Simulation summary

Within DFT (PBEsol), Ca3NSb (Pm-3m) (+1.6% uniaxial strain along [001], other dimensions held) is found to have a calculated min. direct gap of 0.313 eV.
half-Heusler ScPtSb (F-43m) was studied in GW (G0W0 from PBE), where its calculated min. direct gap equals 0.918 eV.
Within hybrid DFT (HSE06), Al2BP3 (I-4m2) (+1% uniaxial strain along [100], other dimensions held) is found to have a calculated min. direct gap of 1.736 eV.
Within HSE06@PBE, rock-salt calcium monosulfide (at 3 GPa) is found to have a calculated min. direct gap of 4.318 eV. As measured, CaS (Fm-3m) at ambient pressure has a smallest direct gap of 5.3 eV.
zinc-blende ZnTe (at 1 GPa) was studied in GW (G0W0 from PBEsol), where its calculated min. direct gap equals 2.338 eV. In the lab, ZnTe (F-43m) at ambient pressure shows a band gap of 2.26 eV (bulk).
Within HSE06@PBE, KNbS2 (#194) is found to have a calculated min. direct gap of 1.733 eV.
indium monoiodide (InI) (#194) was studied in DFT (LDA) (remark: doubtful: the gap is so narrow that the bands may be crossed or inverted), where its calculated min. direct gap equals 0.335 eV.
galena (lead monosulfide) (#225) was studied in GW (G0W0 from LDA), where its calculated min. direct gap equals 0.619 eV. When it is measured, the smallest direct gap is 0.41 eV (rocksalt, 300 K, direct).